First-principles data

Fe4PdPtNi2 in P4/mmm, (2+2) SL by WC → density of states within about 0.4 eV of the Fermi level 0.808 states/eV per atom, spin polarisation near the Fermi level -27.82 %, largest spin moment on one atom 2.756 μB
FePdNiPt in P4/mmm, 1 + 1 superlattice by MACE-MPA-0 (machine-learned potential) → bulk modulus 199 GPa